Al3BC3 (Imm2) by r2SCAN meta-GGA => density 2.97 g/cc, energy above the convex hull of competing phases 216 meV/atom, cohesive energy (E_coh) 5.69 eV per atom; vs lab value: Al3BC3 (phase not stated): density = 2.58 g/cm³ (ceramic)
HfAs2O7 (P-1) by r2SCAN meta-GGA => density 4.59 g/cc, cohesive energy (E_coh) 5.25 eV per atom
KBaBi6 (Fm-3m) by r2SCAN meta-GGA => density 8.95 g/cc, energy above the convex hull of competing phases 109 meV/atom, cohesive energy (E_coh) 2.39 eV per atom, total DOS at the Fermi energy 0.57 per eV per atom
SrLaBiTe (F-43m) by r2SCAN+rVV10 => density 6.32 g/cc, energy above the convex hull of competing phases 67 meV/atom, cohesive energy (E_coh) 4.41 eV per atom
RbPuCl6 (P-31c) by r2SCAN+U => density 3.31 g/cc, energy above the convex hull of competing phases 60 meV/atom
SnNbO3F (P21/c) by r2SCAN+rVV10 => density 5.56 g/cc, cohesive energy (E_coh) 5.86 eV per atom
wolframite NiWO4 by r2SCAN+rVV10 => density 8.09 g/cc, energy above the convex hull of competing phases -74 meV/atom
Zr15N16 (Pmma) by r2SCAN meta-GGA => density 6.88 g/cc, energy above the convex hull of competing phases 31 meV/atom, cohesive energy (E_coh) 7.11 eV per atom, total DOS at the Fermi energy 0.23 per eV per atom
Na2PSe2S (C2/m) by r2SCAN+rVV10 => density 3.05 g/cc, energy above the convex hull of competing phases 4 meV/atom, cohesive energy (E_coh) 3.28 eV per atom
cubic K2SiF6 (Fm-3m) by r2SCAN meta-GGA => density 2.82 g/cc, energy above the convex hull of competing phases -73 meV/atom, cohesive energy (E_coh) 4.71 eV per atom; vs lab value: density = 2.67 g/cm³ (hieratite)
RbK2AuO (I212121) by r2SCAN meta-GGA => density 4.16 g/cc, energy above the convex hull of competing phases 33 meV/atom, cohesive energy (E_coh) 2.54 eV per atom
Ni13Rh2O16 (R-3m) by r2SCAN+U => density 6.87 g/cc, energy above the convex hull of competing phases 33 meV/atom
HgCdZn2Te4 (I-4) by r2SCAN+rVV10 => density 6.34 g/cc, energy above the convex hull of competing phases 4 meV/atom, cohesive energy (E_coh) 2.35 eV per atom
Ti3CoNi2Ga3 (P-62c) by r2SCAN meta-GGA => density 7.20 g/cc, cohesive energy (E_coh) 4.62 eV per atom, total DOS at the Fermi energy 0.429 per eV per atom
niggliite (PtSn) by DFT (PBEsol) => density 13.01 g/cc, total DOS at the Fermi energy 0.36 per eV per atom; vs lab value: density = 13.18 g/cm³ (niggliite, nickeline group)
Ni4ZnGe3 (R3) by r2SCAN meta-GGA => density 8.70 g/cc, cohesive energy (E_coh) 4.16 eV per atom, total DOS at the Fermi energy 0.479 per eV per atom
Sr2AlSbO6 (Fm-3m) by r2SCAN meta-GGA => density 5.94 g/cc, energy above the convex hull of competing phases -28 meV/atom, cohesive energy (E_coh) 5.46 eV per atom
Ta2FeNiGe2 (I-42d) by r2SCAN meta-GGA => density 11.23 g/cc, cohesive energy (E_coh) 5.87 eV per atom
ZnP2 (I41/amd) by HSE06 hybrid DFT => density 3.66 g/cc; vs lab value: ZnP2 (phase not stated): density = 3.51 g/cm³
Hf2CSb2 (P-3m1) by r2SCAN meta-GGA => density 9.51 g/cc, energy above the convex hull of competing phases 47 meV/atom, cohesive energy (E_coh) 5.78 eV per atom, total DOS at the Fermi energy 0.26 per eV per atom
Ba4Ge3O10 (P2/c) by r2SCAN meta-GGA => density 5.41 g/cc, cohesive energy (E_coh) 5.38 eV per atom
BaSr8CaSi4Se8 (P21/m) by r2SCAN meta-GGA => density 4.07 g/cc, energy above the convex hull of competing phases 37 meV/atom, cohesive energy (E_coh) 4.42 eV per atom
Sr3Cu3Mn2O4S3 (Pmm2) by r2SCAN meta-GGA => density 5.22 g/cc, energy above the convex hull of competing phases 77 meV/atom, cohesive energy (E_coh) 4.68 eV per atom, total DOS at the Fermi energy 0.14 per eV per atom
Zr3Ta6C8 (P-31m), ISPIN = 1 by r2SCAN meta-GGA => density 11.52 g/cc, cohesive energy (E_coh) 8.25 eV per atom, total DOS at the Fermi energy 0.174 per eV per atom
Al4BiSb3 (P-43m) by r2SCAN+rVV10 => density 4.75 g/cc, energy above the convex hull of competing phases 9 meV/atom, cohesive energy (E_coh) 3.41 eV per atom
SrNiO3 (Pnma) by r2SCAN+rVV10 => density 5.45 g/cc, energy above the convex hull of competing phases -79 meV/atom, cohesive energy (E_coh) 5.09 eV per atom
Fe2Pd6Cu (P-31m) by r2SCAN meta-GGA => density 10.60 g/cc, cohesive energy (E_coh) 4.29 eV per atom, total DOS at the Fermi energy 0.727 per eV per atom
MnInO3 (P63cm) by r2SCAN meta-GGA => density 6.29 g/cc, energy above the convex hull of competing phases -9 meV/atom, cohesive energy (E_coh) 4.80 eV per atom
CsTa26Nb4S4 (P4/mmm) by r2SCAN meta-GGA => density 13.14 g/cc, energy above the convex hull of competing phases 9 meV/atom, cohesive energy (E_coh) 7.30 eV per atom, total DOS at the Fermi energy 0.90 per eV per atom
Ba5PtTi24O54 (Pmm2) by r2SCAN meta-GGA => density 4.62 g/cc, energy above the convex hull of competing phases 20 meV/atom, cohesive energy (E_coh) 6.63 eV per atom
Hf3Au4Sn4 (Cm) by r2SCAN meta-GGA => density 11.33 g/cc, energy above the convex hull of competing phases 16 meV/atom, cohesive energy (E_coh) 4.58 eV per atom
HfTi3N4 (Pm-3m) by r2SCAN meta-GGA => density 7.76 g/cc, energy above the convex hull of competing phases 37 meV/atom, cohesive energy (E_coh) 6.85 eV per atom, total DOS at the Fermi energy 0.41 per eV per atom